First-principles data

Ca3RhN3 (P63/m) / r2SCAN meta-GGA / width of hyperbolic range 0.34 eV / mean interband ε2 from 800 to 2500 nm 4.7
SrRhAl5 (P4/mmm) / r2SCAN meta-GGA / width of hyperbolic range 0.00 eV / mean interband ε2 from 800 to 2500 nm 29
BaAu5Ga3 (Cmcm) / r2SCAN meta-GGA / width of hyperbolic range 0.00 eV / mean interband ε2 from 800 to 2500 nm 48
LaPd₄Si₂ (P4₂/mnm) / r2SCAN meta-GGA / width of hyperbolic range 0.00 eV / mean interband ε2 from 800 to 2500 nm 40
BaAg3In4 (P4/mmm) / r2SCAN meta-GGA / width of hyperbolic range 0.00 eV / mean interband ε2 from 800 to 2500 nm 40
CaYAuGa (P4mm) / r2SCAN meta-GGA / width of hyperbolic range 0.00 eV / mean interband ε2 from 800 to 2500 nm 45
SrMgAu₂Ge (Imm2) / r2SCAN meta-GGA / width of hyperbolic range 0.00 eV / mean interband ε2 from 800 to 2500 nm 20
Ba₄Au₃ (R-3m) / r2SCAN meta-GGA / width of hyperbolic range 0.00 eV / mean interband ε2 from 800 to 2500 nm 29
Sr2Ir3PdGa4 (P-4m2) / r2SCAN meta-GGA / width of hyperbolic range 0.00 eV / mean interband ε2 from 800 to 2500 nm 41
HoCu₂Si₂ (I4/mmm) / r2SCAN meta-GGA / width of hyperbolic range 0.00 eV / mean interband ε2 from 800 to 2500 nm 19
Au₃In₂Bi (Cmcm) / r2SCAN meta-GGA / width of hyperbolic range 0.00 eV / mean interband ε2 from 800 to 2500 nm 61
Y2Ni3AgSi4 (P-4m2) / r2SCAN meta-GGA / width of hyperbolic range 0.00 eV / mean interband ε2 from 800 to 2500 nm 25